Simulation summary

Crystal, System, Theory, Remark, Stable net charge throughout the forbidden gap of the 4H polytype of SiC [e]
Si dangling bond (backed by three C) with added SH near the interface of SiO2 on the polar faces of 4H-SiC (model 3), "0.7 Å into the 4H-SiC from interface 1, the Si face, (0001), of 4H-SiC against SiO2", HISS, one site in one model; shallow levels aren't counted; a lower structure may be missing; its depth differs with its charge, 0.00